Within ωB97M-V//ωB97X-D3(BJ), the gas-phase dissociation BCl2(iPr-amd) → BCl(iPr-amd) + Cl (iPr-amd: N,N'-diisopropylacetamidinato) (remark: not checked against measurements) is found to have a bond dissociation energy at 0 K of 4.53 eV.

the (211) twin boundary in θ-CuAl2 with Mg at the Cu site (solute coverage 2.71 atoms/nm²) was studied in r²SCAN (remark: may include another fault beside the boundary; a lower, rearranged form isn't counted), where its shortest Mg-Cu distance equals 2.44 Å, its shortest Mg-Al distance equals 2.73 Å, its Bader charge of the Mg solute equals 1.55 e and its expansion normal to the boundary, relative to the clean one equals 0.23 Å.

the first transition state in the aqueous cleavage of the Si-H bond of Si-H at a corner of a ten-atom cage cut from silicon and capped with H, as on a (111) face (a cluster model of silicon) by water (helped by H3PO4) (3 further explicit waters, etchant at 1 mol/L, associative path; at this point: Si-O forms and H transfer) was studied in B3LYP-D4/C-PCM, where its Si-H distance (bond to the leaving group) equals 1.569 Å, its magnitude of the imaginary frequency equals 401 cm-1, its Si-O distance (forming bond) equals 1.807 Å and its angle between the forming bond and the bond to the leaving group equals 81 degrees.

A vanadium substitutional on B in zinc blende boron nitride (q = 0, S = 1, ~T_d) was studied in DD-PBE0 on HSE06 geometries, where its net spin on all the B atoms equals 0.13 electrons, its net spin on all the N atoms equals 0.08 electrons and its net spin on all the V atoms equals 1.79 electrons.

A C atom (in C4H10GaO; bonded to 2 H, C and Ga) of the adsorbed product of the step O-GaEt2* + N2O → O-GaEt(OEt)* + N2 (earlier: GaEt3 binds at O-H and loses Et as C2H6) on hydroxylated β-Ga2O3(010) surface with 5.8 terminal and 5.8 bridging OH groups per nm² (surface concentration Γ = 0.73 nm⁻²) was studied in HSE06 ΔSCF on r2SCAN+rVV10 geometries (remark: its lab check passed, but had no case like this; the product may have lower forms), where its core-level C 1s binding energy (from the vacuum level of the adsorbate-free surface, calibrated to one measured line) equals 289.72 eV.

Within r2SCAN+rVV10//rev-vdW-DF2, Ru(Me-amd)2(CO)2 adsorbed on Ru(0001) precovered with 4.4 C2H5 per nm² (1.59 nm² cell, Me-amd: N,N'-dimethylacetamidinate) (remark: the same calculation in rev-vdW-DF2 missed its lab check on clean surfaces; the layer rearranges into a higher form than its reference, and a lower one may exist; the search may have missed a lower arrangement of the layer; it binds differently on the clean surface) is found to have a change in adsorption energy from the clean surface (positive if weaker) of 2.98 eV.

Within HSE06 on r2SCAN geometries, a Ga atom (bonded to 4 O; 3.74 Å from the defect) at an O vacancy holding one H (charge +1; as H on metal; the missing O was bonded to 3 In and 1 Ga; nearest metals In at 2.1 Å, In at 2.1 Å, Ga at 2.4 Å, In at 2.6 Å and In at 3.6 Å) in a-In-Ga-O (cation ratio In:Ga = 3:1) (remark: such values missed their lab check; a learned potential made the glass) is found to have a quadrupole coupling C_Q of ⁷¹Ga of 18.1 MHz.

Within RPBE//rev-vdW-DF2, SiH3OCH(CH3)2(ads) → SiH2OCH(CH3)2(ads) + H(ads) on C54-TiSi2(131) (Si/Ti termination, a < b < c) (remark: the top lies below the separated reactants or products) is found to have an activation barrier from the adsorbed reactant of -0.01 eV and an energy of the transition state relative to the gas-phase reactant of -0.72 eV.

Within HSE06, the point defect As_Mg in ordered Mg0.125Zn0.875Se (F-43m, no. 216) (ordered alloy) is found to have a zero phonon line (hole capture at charge 0) of 1.87 eV, a relaxation energy (hole capture at charge 0) of 0.86 eV, a mean phonon energy (hole capture at charge 0) of 13 meV, a lower bound on the Huang Rhys factor (hole capture at charge 0) of 66.5, a classical barrier to nonradiative capture (hole capture at charge 0) of 0.30 eV and an emission peak if radiative (hole capture at charge 0) of 1.01 eV.

diffusion of the pair of substitutional Cu and a vacancy on Si sites along the coincidence interface of tetragonal MoSi2(110) with Ti-terminated TiN(111) (matched at 4:9 surface cells, rotated by 0.1°, TiN strained by 0.9% and 0.6%) was studied in r²SCAN (remark: this method missed its lab check; an idealized interface), where its migration barrier (along [-111]) equals 1.82 eV, its migration barrier (in the plane, perpendicular to [-111]) equals 1.82 eV, its migration barrier in the easiest direction minus the bulk's equals 1.22 eV and its migration barrier in the easiest direction minus the bulk's, plus the segregation energy equals -0.01 eV.

Within PBEsol on r2SCAN geometries, chromium on a hafnium site at an I2-type (0001) stacking fault in hafnium metal (Hf) (P6_3/mmc, no. 194) (remark: not checked against measurements) is found to have a segregation energy (on the site nearest the fault plane, negative if bound) of -0.018 eV and a segregation energy (on the lowest site near the fault, negative if bound) of -0.112 eV.

the reaction BF3* → BF2* + F* on Pt(111) was studied in RPBE//rev-vdW-DF2, where its energy of the transition state relative to the gas-phase reactant equals 1.80 eV.

Within r²SCAN, In_Ge-S_Ge in germanium (Ge) (expt. lattice, Q = +1) is found to have a Bader charge of Ge (mean over 3 atoms 3.1 Å from the defect's centre) of 0.23 e, a Bader charge of Ge (mean over 3 atoms 3.2 Å from the defect's centre) of -0.13 e, a Bader charge of Ge (mean over 5 atoms 4.2 Å from the defect's centre) of 0.00 e, a Bader charge of Ge (mean over 3 atoms 5.0 Å from the defect's centre) of 0.00 e and a Bader charge of Ge (mean over 3 atoms 5.1 Å from the defect's centre) of 0.01 e.

Within r2SCAN ΔSCF on r2SCAN+rVV10 geometries, a surface As atom (bonded to H and 3 In; 0.4 Å below the adsorbate-free surface's top heavy atom) beside the adsorbed product of the step H2 → H* + H* (H2 dissociates at a bond to H) on bare InAs(110) (coverage 0.64 per nm²) (remark: its lab check passed, but had no case like this; the product may have lower forms) is found to have a core-level As 3d5/2 binding-energy shift (relative to the substrate's own line) of 0.67 eV, an initial-state part of the As 3d5/2 shift (relative to the substrate's own line) of 0.23 eV and a final-state (screening) part of the As 3d5/2 shift (relative to the substrate's own line) of 0.44 eV.

Within r2SCAN on HSE06 geometries, N_O-Si_La in hexagonal lanthanum sesquioxide (charge -1, spin 1/2, on the O site with 4 La at a mean 2.39 Å, about C1 symmetry, nucleus: La with 7 O at 2.41 to 2.94 Å, with the most spin) (remark: this charge is never the stable one; the cell is far too small for this state; the isotropic part lacks core polarization) is found to have an isotropic ¹³⁹La hyperfine coupling a of 42.5 MHz and an axial ¹³⁹La hyperfine coupling b (A∥ = a + 2b) of 10.5 MHz.

Within PBEsol on r2SCAN geometries, a single Ca interstitial in borosilicate glass containing four B per 15 Si atoms (total charge +1, E_F halfway between the band edges, sample mean over cells with the metal at each cell's lowest-energy site) (remark: not checked against measurements; the glass is a bond-switching model; charge or spin leaves the guest in some cells) is found to have a solution energy (against bulk Ca) of -0.51 eV and a solution energy (against a free Ca atom) of -2.61 eV.

Within r²SCAN, Sb solute atom at a CSL interface of Mo(110) and Ru(0001) (energetically preferred site, coverage of one solute per 1.05 nm², surface cells matched 15:16, misorientation 24.7°, Ru in-plane strains 3% and 0.9%) (remark: an idealized interface, with no sites tried inside the Ru) is found to have a shortest Sb-Ru distance from the solute of 2.54 Å, a shortest Sb-Mo distance from the solute of 2.72 Å, a Bader charge of the Sb solute of -0.30 e and a Voronoi volume of the Sb solute of 16.9 Å³.

Within B3LYP-D4/C-PCM, the fifth transition state in the aqueous cleavage of the Si-Ge bond of SiF3-Ge(SiH3)3 (a cluster model of SiGe) by F⁻ (3 further explicit waters, etchant at 1 mol/L, associative path; at this point: H transfer) is found to have a Si-Ge distance (bond to the leaving group) of 4.807 Å and a magnitude of the imaginary frequency of 1188 cm-1.

The reaction Al-O + HCl → Al-Cl + H-O of one molecule with one Al-O bond in amorphous HfAl2O5 (at one 1.68 Å bond picked as typical, with the attacked Al bonded to 4 O, and the leaving O to 2 Al at an angle of 139° to the bond) was studied in r2SCAN+rVV10 (remark: this method missed its lab check on reaction energies; a learned potential made the glass; other bonds change too; the search is unsure in glasses with a metal; the molecule falls apart with no barrier; the attacked bond doesn't fully break), where its free energy of reaction (each gas at 1 bar, 25 °C) equals 2.12 eV, its free energy of reaction (each gas at 1 bar, 400 °C) equals 2.77 eV and its free energy of reaction (each gas at 1 bar, 900 °C) equals 3.62 eV.

Cl_O-Sc_Zr in m-zirconium(IV) oxide (charge -1, spin 1/2, on the O site with 3 Zr at a mean 2.09 Å, about C1 symmetry, nucleus: Cl with 1 Sc at 2.40 Å, 2 Zr at 2.44 to 2.56 Å and 3 O at 2.69 to 2.74 Å, part of the defect, 2.44 Å from the atom with the most spin) was studied in r2SCAN on HSE06 geometries (remark: the isotropic part lacks core polarization; in a test radical the isotropic part was over 25% off the all-electron value), where its isotropic ³⁵Cl hyperfine coupling a equals -1.39 MHz and its axial ³⁵Cl hyperfine coupling b (A∥ = a + 2b) equals 0.35 MHz.

The band of the bend of OH bonded to Si (mixed with the motion of the slab's own bonds; the higher in wavenumber of 2 such; one mode per cell) at the reacting site before the step O-H* + SiH2I2 → O-SiH2I* + HI on amorphous SiO2 surface with 4.1 OH groups per nm² (in-plane cell area of 1.5 nm²) was studied in r2SCAN+rVV10 (remark: such values missed their lab check in r2SCAN+rVV10; one small patch, and a learned potential made the glass; less sure, as it couples to atoms that were held), where its harmonic wavenumber equals 868 cm-1.

Within r²SCAN, bulk BAs (F-43m) in which 1.56% of the arsenic sites are occupied by sulfur (impurity density 5.7×10²⁰ cm⁻³) (periodically repeated neutral dopants, lattice constants fixed at the undoped r2SCAN values, no SOC) (remark: the same calculation in HSE06 missed its lab check) is found to have an optical effective mass (undoped host with as many electrons in rigid bands) of 0.330 m_e and a unscreened plasma energy (undoped host with as many electrons in rigid bands) of 1.54 eV.

Within RPBE, isolated Ag_ad on Cu(111) (biaxial tension, ε = 1.5%) (remark: not checked against measurements) is found to have a hopping diffusion barrier in the easiest direction of 0.041 eV.

Within HSE06 on r2SCAN geometries, lithium fluoride (LiF) (Fm-3m, no. 225) (pure shear stress on the (001) plane in the [110] direction) (remark: on a coarse k-mesh that may miss the band edges) is found to have a band gap (at r2SCAN's highest stress) of 10.72 eV.

a shorted capacitor of wurtzite AlN (0001) on Pt(111) and under Ti-ended TiN(111) (8 cation planes thick, fcc Pt and rock-salt TiN strained to fit the film, abrupt single-domain model, at the top electrode) was studied in LDA on r2SCAN+rVV10 geometries (remark: the same calculation in r2SCAN+rVV10 missed its lab check; an electrode reconstructed; includes any change in the interface's bonding), where its change in the electron barrier on polarization switching (pointing away from the electrode minus toward it) equals -0.29 eV.

The point defect F_C in 3C-carborundum (charge state +2, 1 unpaired electron, free-carrier scattering neglected, defect concentration 1 × 10²⁰ cm⁻³) was studied in HSE06 (partly with r2SCAN force constants) + T-matrix and Boltzmann transport (remark: the same calculation in r2SCAN missed its lab check on dopants that give free carriers; the defect's scattering is probably a little low; leaves out scattering by the defect's spin or reorientation; from a small supercell, whose images affect the defect strongly; rough, as an atom is too loosely held to be harmonic), where its mean phonon-defect scattering rate (2 THz) equals 5.0 ns⁻¹, its mean phonon-defect scattering rate (3 THz) equals 720 ns⁻¹, its mean phonon-defect scattering rate (4 THz) equals 27 ns⁻¹, its mean phonon-defect scattering rate (6 THz) equals 77 ns⁻¹, its mean phonon-defect scattering rate (8 THz) equals 170 ns⁻¹ and its mean phonon-defect scattering rate (12 THz) equals 84 ns⁻¹.

Within r²SCAN, Ge_Ga-V_Ga in gallium mononitride (GaN) (spin-polarized, total moment 2 μB at charge state 0 and 1 μB at charge state -1) (remark: such barriers missed their lab check, and real ones can be far lower) is found to have a Marcus capture barrier (electron capture at charge 0) of 0.66 eV, a classical capture barrier from the configuration-coordinate curves (hole capture at charge -1) of 0.39 eV and a Marcus capture barrier (hole capture at charge -1) of 0.27 eV.

MoO2Cl2 adsorbed on the Mo(110) surface precovered with 14.3 × 10^14 Al atoms/cm² (in-plane cell area 1.12 nm²) was studied in r2SCAN+rVV10//rev-vdW-DF2 (remark: the same calculation in rev-vdW-DF2 missed its lab check on clean surfaces; it may split as it lands), where its adsorption energy (negative if bound) equals -4.68 eV and its change in adsorption energy from the clean surface (positive if weaker) equals 0.89 eV.

Within harmonic transition-state theory on optB88-vdW//rev-vdW-DF2, NiCl2(a) + H(a) → NiCl(a) + HCl(a) on NiAl(100) (Al-terminated) (remark: the same calculation in rev-vdW-DF2 missed its lab check on barriers; freeing the products takes more than this barrier; only an estimate, as no saddle converged; a reactant or product has no intact minimum) is found to have a log10 of the forward rate constant in s⁻¹ (200 °C, per site at unit coverages) of -9.5, a log10 of the forward rate constant in s⁻¹ (300 °C, per site at unit coverages) of -5.4 and a log10 of the forward rate constant in s⁻¹ (400 °C, per site at unit coverages) of -2.5.

A Ga atom (bonded to 4 O; 3.56 Å from the defect) at an O vacancy (charge 0; the missing O was bonded to 1 In and 2 Ga; nearest metals Ga at 1.3 Å, Ga at 1.8 Å, In at 2.4 Å, Ga at 3.3 Å and Ga at 3.6 Å) in amorphous In-Ga oxide (In:Ga = 1:5) was studied in r²SCAN (remark: such values missed their lab check; a learned potential made the glass), where its quadrupole coupling C_Q of ⁷¹Ga equals -22.7 MHz and its field-gradient asymmetry η equals 0.63.

A Zn atom (bonded to 4 O; 3.32 Å from the defect) at an O vacancy holding one H (charge -1; as H on metal; the missing O was bonded to 1 Ga and 2 Zn; nearest metals Ga at 1.6 Å, Zn at 1.7 Å, Zn at 2.3 Å, Zn at 3.1 Å and Zn at 3.2 Å) in amorphous phase of In-Ga-Zn-O with 1:1:4 cation stoichiometry was studied in LAK on r2SCAN geometries (remark: such values missed their lab check; a learned potential made the glass; metals trap two of the electrons, and in HSE06 such forms are almost never as stable as charge +1; the sign means little, as η is near 1), where its quadrupole coupling C_Q of ⁶⁷Zn equals 11.7 MHz.

Within harmonic transition-state theory on rev-vdW-DF2, Al(CH3)2Cl* → Al(CH3)2* + Cl* on Al/Sc-terminated Al3Sc(111) with 4.3 preadsorbed N(CH3)2 per nm² (in-plane cell area 1.16 nm²) (remark: this method missed its lab check on clean surfaces' barriers; the surface itself rearranges; the layer rearranges into a higher form than its reference, and a lower one may exist; an adsorbed state may be short-lived; the barrier may be far too high, as the path may not begin at the reactant's lowest pose; a lower path, on which other bonds change too, may exist; may be too fast, as any rise to the separated fragments isn't counted) is found to have a log10 of the forward rate constant in s⁻¹ (200 °C) of -1.7, a log10 of the forward rate constant in s⁻¹ (300 °C) of 0.7 and a log10 of the forward rate constant in s⁻¹ (400 °C) of 2.4.